Computed values

| Compound | Symmetry | Case | Method | Result |
|---|---|---|---|---|
| Ag3F2Se | Immm | - | SOGGA11 | electronic density of states near the Fermi level (within about 0.4 eV) 0.247 states/eV per atom |
| Mn-Fe-Ga compound Mn2FeGa | - | (110)-oriented film, ~8 Å thick, outermost Ga replaced by Sn | rMS-RPBEl | total magnetic moment per atom 1.35 Bohr magnetons per atom |